Computed values

compound	space group	theory	formation energy [eV per atom]
Cd6S2Se3Te	No. 157	MACE-MPA-0 (machine-learned potential)	-0.61
Ta2MoSi2C5	No. 156	PBEsol	0.17
Rb2Na2Cu2SbP	Pm	PBEsol	-0.28
ordered Zr0.5Ti0.5Pd	No. 123	PBEsol	-0.59